DFT results

Within r2SCAN+rVV10, P4/mmm MnPt(101) grown on P6<sub>3</sub>/mmc Os(0001) is found to have a work of interfacial separation of 4.91 J/m2, a shortest distance across the interface of 2.73 Å and a work function difference (MnPt minus Os) of -0.415 eV.

Within r2SCAN+rVV10, Fm-3m Li<sub>2</sub>O(111) grown on Fm-3m CeO<sub>2</sub>(111) is found to have a work of interfacial separation of 0.491 J/m2, a shortest distance across the interface of 2.05 Å and an interface dipole Δ of -0.582 eV.

Within r2SCAN+rVV10, Fm-3m TbAs(100) on Fm-3m TiN(100), fit 2 is found to have a work of interfacial separation of 0.914 J/m2, a shortest distance across the interface of 2.61 Å and a work function difference (TbAs minus TiN) of 1.15 eV.

Fm-3m YH<sub>2</sub>(111) grown on P-3m1 La<sub>2</sub>O<sub>2</sub>S(0001), fit 3 was studied in r2SCAN+rVV10 (remark: this method failed a lab check: work of separation), where its work of interfacial separation equals 0.802 J/m2.

P21/m Bi2In4S9(100) on F-43m AlP(110) was studied in r2SCAN+rVV10, where its work of interfacial separation equals 0.762 J/m2, its shortest distance across the interface equals 2.26 Å and its interface dipole Δ equals -0.515 eV.

Within r2SCAN+rVV10, P4/nmm HfSiS(001) on P63/mmc Mg(0001) is found to have a work of interfacial separation of 0.667 J/m2, a shortest distance across the interface of 2.49 Å and a work function difference (HfSiS minus Mg) of 0.882 eV.

Within r2SCAN+rVV10, P21/m HfS3(001) on C2/c LuNbO4(010) is found to have a work of interfacial separation of 0.345 J/m2, a shortest distance across the interface of 3.09 Å and an interface dipole Δ of -0.322 eV.

Within r2SCAN+rVV10, Pnma Cr<sub>3</sub>C<sub>2</sub>(100) grown on P6<sub>3</sub>/mmc MoSe<sub>2</sub>(0001) (remark: this method failed a lab check: work of separation) is found to have a work of interfacial separation of 1.43 J/m2.

Within r2SCAN+rVV10, P6<sub>3</sub>/mmc MoSe<sub>2</sub>(0001) grown on P6<sub>3</sub>mc MgTe(10-10) is found to have a work of interfacial separation of 0.218 J/m2, a shortest distance across the interface of 3.13 Å and an interface dipole Δ of -0.499 eV.

Within r2SCAN+rVV10, P63mc AlN(10-10) on I4/mmm Sr4P2O(001) is found to have a work of interfacial separation of 1.84 J/m2, a shortest distance across the interface of 2.44 Å and an interface dipole Δ of 2.01 eV.

Within r2SCAN+rVV10, Pa-3 PdSb<sub>2</sub>(100) grown on Cmcm YGe(010) is found to have a work of interfacial separation of 1.65 J/m2, a shortest distance across the interface of 2.97 Å and a work function difference (PdSb<sub>2</sub> minus YGe) of 2.04 eV.

Pnnm PtGe<sub>2</sub>(110) grown on Pm-3n Nb<sub>3</sub>Sn(110) was studied in r2SCAN+rVV10, where its work of interfacial separation equals 4.38 J/m2, its shortest distance across the interface equals 2.54 Å and its work function difference (PtGe<sub>2</sub> minus Nb<sub>3</sub>Sn) equals 0.860 eV.

Within r2SCAN+rVV10, Im-3m V(111) on P63/mmc MoS2(0001) (remark: this method failed a lab check: work of separation) is found to have a work of interfacial separation of 2.20 J/m2.

Within r2SCAN+rVV10, P6<sub>3</sub>mc CdBr<sub>2</sub>(0001) [4H polytype] grown on I4/mmm Pr<sub>2</sub>O<sub>2</sub>Te(101) is found to have a work of interfacial separation of 0.312 J/m2, a shortest distance across the interface of 3.30 Å and an interface dipole Δ of 0.709 eV.

Within r2SCAN+rVV10, Cmc2<sub>1</sub> Cs<sub>2</sub>S<sub>3</sub>(110) grown on P6<sub>3</sub>mc CdS(10-10) is found to have a work of interfacial separation of 0.460 J/m2, a shortest distance across the interface of 2.57 Å and an interface dipole Δ of -1.83 eV.

R-3m SmSI(0001) grown on P-6m2 InSe(0001) was studied in r2SCAN+rVV10, where its work of interfacial separation equals 0.169 J/m2, its shortest distance across the interface equals 3.79 Å and its interface dipole Δ equals -0.0820 eV.

Within r2SCAN+rVV10, F-43m ZrCoBi(110) grown on P2<sub>1</sub>/m HfSe<sub>3</sub>(001) is found to have a work of interfacial separation of 1.64 J/m2, a shortest distance across the interface of 2.32 Å and an interface dipole Δ of -0.652 eV.

Fm-3m Cu(100) on Pa-3 CuS2(100) was studied in r2SCAN+rVV10, where its work of interfacial separation equals 1.76 J/m2, its shortest distance across the interface equals 2.22 Å and its work function difference (Cu minus CuS<sub>2</sub>) equals -0.678 eV.

Within r2SCAN+rVV10, Fd-3m Si(100) grown on Cmcm MgTi<sub>2</sub>O<sub>5</sub>(001) is found to have a work of interfacial separation of 1.26 J/m2, a shortest distance across the interface of 1.68 Å and an interface dipole Δ of 0.823 eV.

Within r2SCAN+rVV10, P-3m1 MgCl<sub>2</sub>(0001) grown on R-3m Ca<sub>2</sub>Pt<sub>3</sub>O<sub>8</sub>(0001) is found to have a work of interfacial separation of 0.289 J/m2, a shortest distance across the interface of 3.17 Å and an interface dipole Δ of 0.0288 eV.

R-3 Ba2BiSbO6(10-14) on I-42d CuGaSe2(101) was studied in r2SCAN+rVV10, where its work of interfacial separation equals 0.743 J/m2, its shortest distance across the interface equals 1.80 Å and its interface dipole Δ equals -1.02 eV.

Within r2SCAN+rVV10, P63/mmc MoS2(0001) on Fm-3m RbI(100) is found to have a work of interfacial separation of 0.228 J/m2, a shortest distance across the interface of 3.58 Å and an interface dipole Δ of 0.168 eV.

Within r2SCAN+rVV10, I4/mmm TaNi<sub>2</sub>(001) grown on I-42d AgGaS<sub>2</sub>(110) (remark: this method failed a lab check: work of separation) is found to have a work of interfacial separation of 2.63 J/m2.

Pm-3m ZrIr<sub>3</sub>(100) grown on P6<sub>3</sub>/mmc CuAlO<sub>2</sub>(10-10) was studied in r2SCAN+rVV10 (remark: this method failed a lab check: work of separation), where its work of interfacial separation equals 2.34 J/m2.

I-4 Ni<sub>3</sub>P(100) grown on Pnma NiSi(111) was studied in r2SCAN+rVV10, where its work of interfacial separation equals 3.60 J/m2, its shortest distance across the interface equals 2.14 Å and its work function difference (Ni<sub>3</sub>P minus NiSi) equals 0.234 eV.

Within r2SCAN+rVV10, Pm-3m TbZn(100) on Pm-3m LaCd(100) is found to have a work of interfacial separation of 2.24 J/m2, a shortest distance across the interface of 2.56 Å and a work function difference (TbZn minus LaCd) of 0.434 eV.

Fm-3m Al(100) grown on P4/mmm NbRu(111), fit 4 was studied in r2SCAN+rVV10, where its work of interfacial separation equals 4.32 J/m2, its shortest distance across the interface equals 2.41 Å and its work function difference (Al minus NbRu) equals -0.118 eV.

Within r2SCAN+rVV10, P4/mmm TiAl(110) grown on Pa-3 CoS<sub>2</sub>(100) is found to have a work of interfacial separation of 2.84 J/m2, a shortest distance across the interface of 2.30 Å and a work function difference (TiAl minus CoS<sub>2</sub>) of -0.549 eV.

Within r2SCAN+rVV10, Fm-3m TiN(100) on P-62m SrAs(10-10) (remark: this method failed a lab check: work of separation) is found to have a work of interfacial separation of 0.917 J/m2.

Fm-3m LiI(110) grown on P-1 Mg<sub>2</sub>V<sub>2</sub>O<sub>7</sub>(001) was studied in r2SCAN+rVV10, where its work of interfacial separation equals 0.467 J/m2, its shortest distance across the interface equals 1.92 Å and its interface dipole Δ equals 0.747 eV.

R-3c TeO<sub>3</sub>(0001) grown on P6<sub>3</sub>/mmc GaS(0001) was studied in r2SCAN+rVV10, where its work of interfacial separation equals 0.944 J/m2, its shortest distance across the interface equals 1.53 Å and its interface dipole Δ equals 2.40 eV.

Pnnm Pd<sub>2</sub>B(010) grown on Pbcm PbO(100) was studied in r2SCAN+rVV10 (remark: this method failed a lab check: work of separation), where its work of interfacial separation equals 0.792 J/m2.